Computed values

compound	symmetry	case	method	Q_Bader(Er), q = +4 [e]	Q_Bader(Er), q = 0 [e]
Aurivillius-phase strontium bismuth tantalate	Cmc2_1	substitutional Er impurity at the Bi site (Er_Bi)	r2SCAN	2.25	2.24